rev-vdW-DF2 predicts that TiTaTe in #129 has a cell volume per atom of 21.0 Å³ per atom.
GGA-PBEsol gives Hf$_3$ZrSe$_8$ in #1 a cell volume per atom of 22.2 Å³ per atom.
SevenNet-0 (machine-learned potential) gives CsNaCd$_2$Sb$_2$ in #12 a cell volume per atom of 35.0 Å³ per atom.
SevenNet-0 (machine-learned potential) predicts that ZrCu$_2$Ga in #225 has a cell volume per atom of 15.3 Å³ per atom.
MACE-MPA-0 (machine-learned potential) gives Pd$_2$NiAu in #123 a cell volume per atom of 15.0 Å³ per atom.
GGA-PBEsol predicts that ScZr$_4$Co$_5$ in #123 has a cell volume per atom of 15.4 Å³ per atom.
GGA-PBEsol gives Cd$_3$ZnS$_4$ in #8 a cell volume per atom of 23.4 Å³ per atom.
PET-OMAD-S (machine-learned potential) gives NaLi$_2$Au$_3$C$_6$ in #155 a cell volume per atom of 17.4 Å³ per atom.